formula; symmetry; functional; mean atomic volume [Å^3/atom]
NbBi12O20; I23, No. 197; r2SCAN+rVV10; 16